Computed values

| Compound | System | Theory | Remark | Bader charge on the reacting Ti atom in the transition state [e] | Bader charge on the reacting O atom in the transition state [e] | Bader charge on the reacting N atom in the transition state [e] | Bader charge on the reacting H atom in the transition state [e] |
|---|---|---|---|---|---|---|---|
| bare (110) face of rutile TiO2 | reaction NH3 → NH2* + H* (dissociative adsorption), surface supercell of 1.15 nm² | r²SCAN+rVV10 | sensitive to the slab's thickness | 2.35 | -1.21 | -1.22 | 0.60 |